Calculated properties

Compound  Case  Method  Remark  ⁷¹Ga quadrupolar coupling constant C_Q [MHz]
InGaZnO$_{4}$ (amorphous, quench rate = 3 K/ps)  Ga atom (bonded to 4 O at 1.81 to 1.93 Å), quenched, defect-free, sample ID 2  HSE06 on r2SCAN geometries  such values missed their lab check; a learned potential made the glass  -17.0